Calculated properties

r2SCAN meta-GGA gives Co₂NiAl₄ (space group R3̄m) a magnitude of CQ(Ni) of 1.90 MHz and a Ni NQR frequency ν_NQR (highest line) of 0.949 MHz.